bond-breaking step that turns adsorbed CoH(PF₂) into adsorbed Co(PF₂) plus hydrogen adatom on Al/Co-terminated CoAl(110) | rev-vdW-DF2 | dTS(Co-H), breaking bond 2.07 Å | rigid-slab imaginary frequency at the first-order saddle point, given as a positive number 121 cm-1 | q_Bader(ads) at the TS -1.15 e | ZPE correction to Ea,fwd -0.07 eV